Calculated properties

ML MoS2, one impact of a neutral 50 eV Ar atom, impact at 55° to the surface normal on a slab at 0 K, incoming line at perpendicular distances of 1.18 and 1.53 Å from two uppermost S atoms | r²SCAN molecular dynamics (remark: not checked against measurements; a longer run might end differently; one trajectory, not a mean) | final number of broken substrate bonds 0.00
gaseous CrOF4, name: tetrafluorooxochromium | G0W0@ωB97X-D3(BJ)//ωB97X-D3(BJ) (remark: not checked against measurements) | ionization energy of occupied level 7, counted from the highest, degenerate levels grouped 18.2 eV | ionization energy of occupied level 8, counted from the highest, degenerate levels grouped 18.4 eV | ionization energy of occupied level 9, counted from the highest, degenerate levels grouped 32.1 eV | ionization energy of occupied level 10, counted from the highest, degenerate levels grouped 36.9 eV
Ge_Ru substitutional defect in amorphous Ru70Ta30, mean across local environments, one per site | PBEsol on r²SCAN geometries (remark: not checked against measurements; a learned potential made the glass; sites were chosen for an easy hop of the host's atom) | E_bind to an adjacent Ru vacancy (> 0 for attraction) 0.31 eV | migration barrier into a neighboring Ru vacancy 0.17 eV
single V atom on freestanding 1T-TiS2 monolayer with one S vacancy in the top S layer | r²SCAN+rVV10 (remark: not checked against measurements; a trap on the path costs more to leave; assumes that the spin changes freely) | crossing barrier from the upper face to the lower face, with the landed adatom as initial state 1.04 eV | Ea for penetration of the sheet from below, from the landing site 1.59 eV
fluorinated monoclinic HfO2(001) with 7.6 × 10¹⁴ bridging F atoms/cm², C atom (bonded to 3 H and N; one of 8 alike) of intact adsorbed Hf(NMe2)4, adsorption density 0.95 nm⁻² | PBEsol ΔSCF on r²SCAN+rVV10 geometries (remark: its lab check passed, but had no case like this; one of several forms of this termination; the surface is metastable, as it has a lower form) | EB(C 1s) (adsorbate-free surface E_vac = 0, calibrated to one experimental line) 290.74 eV
diamond (C), Co_C center, M_tot = 2 μ_B at q = -1, M_tot = 3 μ_B at q = -2 | hybrid DFT (HSE06) (remark: such values missed their lab check) | luminescence band width at 0 K for capture of an electron by the defect with charge -1 0.27 eV | photoluminescence linewidth at 0 K for recombination of a valence-band hole with the defect in charge state -2 0.25 eV
2H-AlN, S_N-Li_Al, charge +2, spin 3/2, about C3v symmetry, nucleus: Al with 4 N at 1.87 to 1.89 Å, 1.89 Å from the atom with the most spin, mean of 6 alike | hybrid DFT (HSE06) (remark: the ground state is unsure) | net unpaired spin inside the atomic Voronoi polyhedron -0.003 electrons | Ns↑ − Ns↓ in the atom's PAW sphere -0.003 electrons | p-projected spin magnetization within the atom's PAW sphere -0.005 electrons | d-orbital spin population in the atom's PAW sphere 0.003 electrons
pristine (2×2) adatom–rest-atom Si(111) slab after HCl adsorption at 5.9 per nm², removal of one surface atom as SiCl3(g), surface unit cell of 1.53 nm² | rev-vdW-DF2//r²SCAN+rVV10 (remark: not checked against measurements; a rebuilt layer, which a real surface needn't reach; an upper bound) | removal energy at the easiest site found, with any ligands taken from the surface 3.13 eV